TiSiN₂O (Cc, monoclinic) | SCAN0 | calculated E_g (direct): 4.751 eV
SnO (tin oxide) (P2₁3, cubic) | DSH | calculated E_g (direct): 3.026 eV [expt.: SnO (P4/nmm): smallest direct gap = 2.5 eV]
corderoite (Hg3S2Cl2) (I213) | SCAN | calculated E_g (direct): 2.268 eV [expt.: optical gap = 3.2 eV]
AlGaZnO₄ (aluminum gallium zinc oxide) (R3m, rhombohedral) | DFT (PBEsol) | calculated E_g (direct): 1.900 eV
gamma-InSe (R3m), -3% uniaxial strain along [1-100], other dimensions held | GW (G₀W₀@HSE06) | calculated E_g (direct): 1.823 eV [expt.: unstrained InSe (rhombohedral, R3m): smallest direct gap = 1.35 eV]
Ga2STe2 (Imm2), at 2 GPa | HSE12 | calculated E_g (direct): 2.807 eV
RbCsNa2SeS (Imm2) | HSE06 hybrid DFT | calculated E_g (direct): 3.164 eV | hole effective mass m_h* harmonically averaged over directions: 1.190 m_0 | G_VRH: 10.46 GPa | Hill-averaged Young's modulus: 26.85 GPa | Poisson's ratio from the Hill-averaged bulk and shear moduli: 0.284 | v_L (polycrystal): 3.217 km s⁻¹
Ga₂S₂Se (Cc, monoclinic) | HSE06 hybrid DFT | calculated E_g (direct): 2.791 eV
Sn₂ZnO₃ (tin zinc oxide) (P2₁/m, monoclinic) | DD-RSH-CAM | calculated E_g (direct): 3.275 eV
Ba₂SrO₃ (barium strontium oxide) (P3̄m1, trigonal) | r2SCAN meta-GGA | calculated E_g (direct): 2.770 eV
BeZn₂Te₃ (beryllium zinc telluride) (P3m1, trigonal), at 2 GPa | HSEsol | calculated E_g (direct): 2.893 eV
C₂BiO₃ (C2/m, monoclinic) | GW (G₀W₀@r²SCAN) | calculated E_g (direct): 4.415 eV
Al₃Ga₂PAs₄ (Imm2, orthorhombic) | HSE06 hybrid DFT | calculated E_g (direct): 2.103 eV
MgTe (magnesium telluride) (F4̄3m, cubic) | HSE06 hybrid DFT | calculated E_g (direct): 3.255 eV [expt.: band gap = 3.4 eV (zincblende, direct, low temperature)]
AgHg₂GaTe₄ (silver mercury gallium telluride) (I4̄2m, tetragonal) | revM06 | calculated E_g (direct): 1.932 eV
GaClBrI (P2₁/m, monoclinic) | HSE06+D3 | calculated E_g (direct): 4.252 eV
sphalerite-type CdSe, +3% biaxial strain in the (111) plane, other dimensions held | HSE06 hybrid DFT | calculated E_g (direct): 1.282 eV [expt.: unstrained CdSe (sphalerite, F-43m): band gap = 1.7 eV (300 K, direct)]
CsScS2 (P63/mmc) | DFT (PBEsol) | calculated E_g (direct): 2.442 eV
Cu2ZnSnS3Se (P1), +1% uniaxial strain along [010] | HSE06 hybrid DFT | calculated E_g (direct): 1.184 eV
Ba3Mg2As4 (C2/m), at 3 GPa | r²SCAN0 | calculated E_g (direct): 0.371 eV
Fr2Cs3NaH6 (Cm) | r2SCAN meta-GGA | calculated E_g (direct): 2.415 eV
Pb2ZnSe3 (Cc), on the lattice of Cd2ZnSe3 | HSE06 hybrid DFT | calculated E_g (direct): 1.451 eV
In2AlN3 (I-4m2), +1.5% biaxial strain in the (001) plane, other dimensions held | GW (G₀W₀@r²SCAN) | calculated E_g (direct): 1.282 eV
GePb₂Si₂C₄Sn (P1, triclinic) | HSE06 hybrid DFT | calculated E_g (direct): 1.306 eV